Simulation summary

When CH3F adsorbed on Si-terminated C49-TiSi2(021) (axes a < c < b) is calculated with rev-vdW-DF2, the internal C-H bond length of the adsorbate is 1.10 Å and the internal C-F bond length of the adsorbate is 1.41 Å.